crystal; symmetry; case; functional; remark; cleavage energy [J m⁻²]
Sn₂SeTe; P2₁/m; nanosheet, 2-layer-thick film; rev-vdW-DF2; -; 0.47
VTiTe₄; P2/m; nanosheet, 2-layer-thick film; PBE+D3(BJ); -; 0.67
4H-tin(IV) sulfide; -; nanosheet, 2-layer-thick film; LDA; -; 0.17
rhombohedral graphite (carbon); -; nanosheet, 2-layer-thick film; AIREBO (force field); doubtful: it includes the strain energy of another functional's geometry; 0.31
1T-SnSSe; -; nanosheet, 1 ML; PET-MAD-S 1.6+D3(BJ) (machine-learned potential); -; 0.30
WMoS2Se2; Pm; sheet, 1 layer; PBE+D3(BJ); -; 0.54
Ga₂TeSe; P6₃mc; nanosheet, 2-layer-thick film; PBE+D3(BJ); -; 0.32
1T-titanium diselenide; -; nanosheet, 1 ML; PBE+D3(BJ); -; 0.57
4H-gallium(II) selenide; -; nanosheet, 3-layer-thick film; PET-OMat-S+D3(BJ) (machine-learned potential); -; 0.30
yttrium oxyiodide; P4/nmm; nanosheet, 1 ML; PBE+D3(BJ); -; 0.30
BiSb₃Se₃Te₃; Pm; nanosheet, 2-layer-thick film; PBE+D3(BJ); -; 0.44
GaNbS2Se2; Pm; sheet, 2 layers; SevenNet-l3i5+D3(BJ) (machine-learned potential); -; 0.46
BiLiCl₄; C2/m; nanosheet, 1 ML; PBE+D3(BJ); -; 0.18
HfZrSeS5; Pm; sheet, 1 layer; SevenNet-l3i5+D3(BJ) (machine-learned potential); -; 0.34
TaSnSe4; P2/m; sheet, 2 layers; vdW-DF-C09; -; 0.45
SnGeSe₂; Pmc2₁; nanosheet, 2-layer-thick film; rev-vdW-DF2; -; 0.52